free-standing ZrO2 slab (parent phase: polar orthorhombic Pca21, orientation: (001), cation layers: 6), polar c axis, 2 HCl adsorbed on each surface per 27 Å² cell, surfaces labeled by the as-cut polarization
functional: r²SCAN+rVV10
remark: not checked against measurements; the film left that phase as it relaxed, and what it became depends on the search
mean bond length of Cl bound to 1 cation (at the polarization's negative face): 2.41 Å
mean Bader charge of Cl bound to 1 cation (at the polarization's negative face): -0.63 e
mean d(M–O_4c) at the P⁻ surface: 2.18 Å
⟨q_Bader⟩ of O bound to 4 cations at the P− face: -1.34 e
average cation–OH bond length for 2-fold coordinated OH on the negative polar surface: 2.19 Å
mean q_Bader of OH bound to 2 cations (P− surface): -0.68 e

monoclinic HfO2 in P21/c, Cr on Hf's site, net spin 2 μB at charge 0 and 3 μB at charge -1
functional: DD-r²SCAN
(0/-) level relative to the valence band maximum: 1.64 eV
(0/-) level's depth below the conduction band minimum: 4.94 eV

wurtzite aluminum nitride, As_N, charge +2, spin 1, about Cs symmetry, nucleus: Al with 3 N at 1.84 to 1.86 Å and 1 As at 2.31 Å, 2.31 Å from the atom with the most spin
functional: PBEsol on HSE06 geometries
remark: the isotropic part lacks core polarization
²⁷Al isotropic hyperfine coupling constant: -7.60 MHz
b(²⁷Al) = (A∥ − A_iso)/2: 1.27 MHz

atomic O adsorbed on graphite(0001), coverage 0.77 per nm²
functional: r²SCAN+rVV10
remark: not checked against measurements
E_ads (negative for stable adsorption): -1.74 eV
binding energy relative to ½ O2 (negative = more stable than ½ O2): 1.09 eV

α-AlF3(01-12) carrying one AlF3 adspecies, reaction Al(CH3)2* + F* → AlF(CH3)2(g) at the added Al atom (originally bonded to 5 F), surface unit cell of 1.92 nm²
functional: RPBE//r²SCAN+rVV10
remark: not checked against measurements
energy to desorb the etch product: 1.65 eV

amorphous Al2O3 surface with an OH density of 7.2 nm⁻², reaction O-[C3H9Si]* + Hf(NMe2)4 → O-Hf(NMe2)3* + [C3H9Si]NMe2 (Hf(NMe2)4 = tetrakis(dimethylamido)hafnium) at a full inhibitor layer of (dimethylamino)trimethylsilane (bound by SiMe3(NMe2) + H* → SiC3H9* + C2H7N; 2.7 per nm²), less one molecule per cell,, 1.11 nm² surface unit cell
functional: HSE06-D3(BJ)//r²SCAN+rVV10
remark: not checked against measurements; one patch of a glass that a learned potential made; the slab has a lower form
transition-state energy referenced to the reactants at infinite separation: 0.18 eV
activation barrier from the adsorbed state: 1.33 eV
E(adsorbed products) − E(separated reactants): -0.72 eV
reaction energy from the separated reactants to the separated products: -0.54 eV

amorphous In-Ga-Zn oxide (In:Ga:Zn = 1:3:6), Zn atom (bonded to 5 O; 3.83 Å from the defect) at an O vacancy holding one H (charge +1; as H on metal; the missing O was bonded to 2 Ga and 2 Zn; nearest metals Ga at 1.9 Å, Zn at 2.1 Å, Zn at 2.5 Å, Ga at 3.0 Å and Zn at 3.1 Å)
functional: LAK on r²SCAN geometries
remark: such values missed their lab check; a learned potential made the glass
⁶⁷Zn quadrupole coupling constant (C_Q): -24.9 MHz

amorphous indium gallium zinc oxide with an atomic ratio of In:Ga:Zn = 1:3:2, In atom (bonded to 5 O; 2.95 Å from the defect) at an O vacancy holding two H (charge +2; as one H on metal and a hydroxyl; the missing O was bonded to 1 In, 1 Ga and 2 Zn; nearest metals Ga at 1.7 Å, Zn at 2.1 Å, Zn at 2.3 Å, In at 2.8 Å and Ga at 3.5 Å)
functional: r²SCAN
remark: not checked against measurements; a learned potential made the glass; without the cell's charged background, about 0.2 eV higher per unit of positive charge; with the core hole its sign may differ
In 1s XPS binding energy shift (initial-state approximation) referenced to the mean of all In sites in the defect-free film: 0.29 eV
In 1s BE shift (initial state only, same atom, defective minus pristine): 0.06 eV

amorphous-phase InGaZnO4, O atom (bonded to 3 In and 1 Ga; 3.21 Å from the defect) at interstitial H (charge -1; as H on metal; nearest metals Zn at 1.7 Å, In at 1.9 Å, Zn at 2.6 Å, Zn at 3.4 Å and Ga at 3.4 Å)
functional: HSE06 on r²SCAN geometries
remark: such values missed their lab check; a learned potential made the glass; usually not the lowest form at this charge
C_Q (e²qQ/h) of ¹⁷O: -1.47 MHz

CaSi2 in R-3m, Ca-Si divacancy
functional: r²SCAN
remark: this method missed its lab check on diffusion in compounds; uses lower magnetic states in which it wasn't relaxed
effective E_f of the defect in stoichiometric material at 300 °C: 2.17 eV

MgCu2 in No. 227
functional: r²SCAN
remark: not checked against measurements
Fermi surface area (both spin channels included): 38.2 Å⁻²
⟨vF⟩: 9.77 ×10⁵ m/s
density of states at the Fermi level: 0.373 states/(eV atom)

Cu(100) (clean surface), ordered monolayer of the thiol C11H24S (R-SH → RS* + ½ H2, R = undecyl), surface density 5.26 molecules per nm², 2 in each cell
functional: r²SCAN+rVV10 on rev-vdW-DF2 geometries
remark: this kind of calculation missed its lab check; without the metal adatoms that real thiolates bind; such changes were mostly too negative
work function shift relative to the uncoated surface: -1.61 eV

amorphous indium gallium zinc oxide with an atomic ratio of In:Ga:Zn = 4:2:3, O atom (bonded to 1 In, 1 Ga and 2 Zn at 1.82 to 2.26 Å), sample 6, generated by quenching, no defect introduced
functional: r²SCAN
remark: such values missed their lab check; a learned potential made the glass
C_Q (e²qQ/h) of ¹⁷O: 1.89 MHz
EFG asymmetry parameter η: 0.84

the aqueous conversion of [La(C5H7O2)(H2O)7]²⁺ (capped square antiprismatic, singlet, ligand bound by 2 carbonyl O) to [La(C5H7O2)(H2O)6]²⁺ (square antiprismatic, singlet, ligand bound by 2 carbonyl O), balanced by liquid water; ligand, in any protonation state: acetylacetonate
functional: ωB97M-V/SMD//B3LYP-D4 with 12 explicit outer waters and a learned potential's vibrations
remark: not checked against measurements; unsure by about 10 kJ/mol
standard Gibbs energy change at 25 °C: 11.0 kJ mol⁻¹

gaseous Ti(NH2)3(NMe2)⁻, doublet, anion of: triamido(dimethylamido)titanium
functional: ωB97X-D3(BJ)
ZPE: 4.156 eV

HBr/MgO(100) (8.5 molecules nm⁻² adsorbed on the clean surface), removal of one surface atom as MgBr2(g), surface unit cell of 1.41 nm²
functional: r²SCAN+rVV10
remark: not checked against measurements; a rebuilt layer, which a real surface needn't reach; an upper bound
E_rem, lowest value among the sites found, any ligands sourced from the surface: 3.57 eV

amorphous In-Ga-Zn oxide (In:Ga:Zn = 1:1:4), O atom (neighbours Ga at 1.84 Å (which has 3 O), Zn at 1.96 Å (4 O), In at 2.07 Å (6 O); 3.0 Å from the defect) at an O vacancy (charge 0; the missing O was bonded to 1 Ga and 2 Zn; nearest metals Zn at 1.5 Å, Ga at 1.6 Å, Zn at 1.8 Å, Zn at 3.4 Å and In at 3.6 Å)
functional: LAK with a full core hole on r²SCAN geometries
remark: such values missed their lab check; a learned potential made the glass
E_onset(with defect) − E_onset(without defect) for the same atom's O K-edge absorption: -0.61 eV
defect-induced shift of the same atom's O K-edge absorption centroid: 0.21 eV

211 MAX phase Nb2AlC, J ⟂ [-12-10] within the (10-10) surface plane, single crystal, Fuchs-Sondheimer-type diffuse surfaces with p = 0
functional: r²SCAN + a Boltzmann size-effect model
remark: not checked against measurements; its bulk resistivity comes from a calculation that missed its lab check
square-wire resistivity at 295 K and 5 nm linewidth: 154 μΩ·cm
square-wire resistivity at 295 K and 10 nm linewidth: 107 μΩ·cm
square-wire resistivity at 295 K and 20 nm linewidth: 82.4 μΩ·cm

clean Si(001)-(2×1) with a subsurface Ge atom under the reaction site, reaction GeH4(g) → GeH3* + H* (dissociative adsorption) at the two atoms of one dimer (bare Si and bare Si), surface cell area 2.36 nm²
functional: HSE06-D3(BJ)//r²SCAN+rVV10
remark: r2SCAN+rVV10 missed its lab check on barriers
activation energy from the adsorbed state: 0.33 eV
apparent barrier referenced to separated reactants: -0.22 eV
reverse activation barrier Ea(rev): 2.25 eV

amorphous form of HfF4, reaction Hf* + F* + HBr(g) → HfBr* + HF(g) at a top Hf atom (originally bonded to 6 F), surface unit cell of 1.39 nm²
functional: ωB97M-V//r²SCAN+rVV10
remark: not checked against measurements; one site of one small amorphous model
reaction energy for uptake of the ligand: 0.17 eV

O vacancy with 2 added H atoms near the amorphous HfO2/amorphous InGaZn4O7 interface, 0.9 Å into the a-InGaZn4O7 from interface 2
functional: TASK
remark: one site in one model; a metastable level in HSE06; the glass itself may hold the carrier; the passivant doesn't stay bonded at the defect; the defect moves or rebonds away from this site; a nearby site is lower; a lower state of another sort isn't counted; its depth differs with its charge; the same calculation in HSE06 missed its lab check
trap energy ET − EV for the +4/+3 transition, with respect to the a-InGaZn4O7 valence band: 0.48 eV

GaN(0001) with OH (θ = 3/4) and H2O (θ = 1/4) coadsorbed on separate top-layer Ga atoms, surface O atom (bonded to 2 H and Ga; donating 2 H bonds to O; level with the surface's top heavy atom; one of 3 alike)
functional: HSE06 ΔSCF on r²SCAN+rVV10 geometries
remark: its lab check passed, but had no case like this; the slab has an unscreened polarization field; the surface is metastable, as it has a lower form
O 1s ionization potential (IP, relative to vacuum, aligned to one experimental line): 538.30 eV

zinc-blende GaP in F-43m, O on P's site, charge 0, spin 1/2, about C3v symmetry, nucleus: P with 4 Ga at 2.35 to 2.39 Å, 4.42 Å from the atom with the most spin, mean of 6 alike
functional: HSE
remark: the isotropic part lacks core polarization
A_iso(³¹P): 4.17 MHz
anisotropic part of the ³¹P hyperfine tensor, (A∥ − a_iso)/2: 2.13 MHz

bare W(110), HfCl4 adsorbed on a full inhibitor layer of bis(dimethylamino)dimethylsilane (bound by SiMe2(NMe2)2 → SiC4H12N* + C2H6N*; 1.3 per nm²), 1.48 nm² cell
functional: r²SCAN+rVV10
remark: it binds more strongly between the inhibitors
d_min(Hf_molecule–H_inhibitor): 2.96 Å
precursor Hf height above the top non-hydrogen atom of the undisturbed layer: 2.7 Å
q_Bader of the adsorbed molecule: -0.02 e